{"formula": "monoclinic H2HgF4", "sg": "No. 12", "case": "under 6 GPa", "xc": "DFT (r2SCAN)", "calculated band gap [eV]": 2.88}
{"formula": "tetragonal IrCo2Ga3", "sg": "No. 123", "xc": "hybrid DFT (HSE06)", "remark": "doubtful", "V/N [A^3/atom]": 12.8}
{"formula": "tetragonal HfTi2Al4", "sg": "No. 139", "xc": "PET-MAD-S 1.6 (machine-learned potential)", "elastic tensor component C44 [GPa]": 74.54, "Hill-averaged Poisson ratio": 0.226, "longitudinal acoustic velocity (polycrystalline average) [km s⁻¹]": 6.148, "polycrystalline transverse sound velocity [km s⁻¹]": 3.656, "Debye temperature from elastic constants [K]": 470.1}
{"formula": "tetragonal W4Rh", "sg": "No. 139", "xc": "MACE-MPA-0 (machine-learned potential)", "remark": "without LO-TO splitting", "maximum zone-center phonon frequency (no LO-TO splitting) [cm-1]": 146}
{"formula": "Ba2IrZnN", "sg": "P4/mmm", "xc": "HISS", "lowest Γ-point phonon frequency excluding acoustic modes (imaginary reported as negative) [cm-1]": 33.65}
{"formula": "TlMgZnBO3Br2", "sg": "R3", "xc": "DFT (r2SCAN)", "remark": "without LO-TO splitting", "maximum zone-center phonon frequency (no LO-TO splitting) [cm-1]": 1266}
{"formula": "orthorhombic BaPb2F6", "sg": "No. 71", "case": "under 10 GPa", "xc": "r2SCAN0", "calculated minimum direct energy gap [eV]": 7.172}
{"formula": "tetragonal Pt5InAl4", "sg": "No. 123", "case": "in the Rh5InAl4 lattice", "xc": "hybrid DFT (HSE06)", "electronic density of states near the Fermi level (within about 0.2 eV) [states/eV per atom]": 0.254}
{"formula": "In3AlP2As2", "sg": "Cmm2", "xc": "DFT (PBEsol)", "ΔHf [eV/atom]": -0.27}
{"formula": "chalcopyrite-type CuPN2", "case": "biaxially strained by -0.8% in the (110) plane", "xc": "r2SCAN+D3(BJ)", "calculated band gap [eV]": 2.10}
{"formula": "tetragonal LaTiSi", "sg": "No. 129", "xc": "DFT (PBEsol)", "lowest Γ-point phonon frequency excluding acoustic modes (imaginary reported as negative) [cm-1]": 80.04}
{"formula": "monoclinic CuAgGe2N2O2", "sg": "No. 6", "xc": "mBEEF", "V/N [A^3/atom]": 14.2}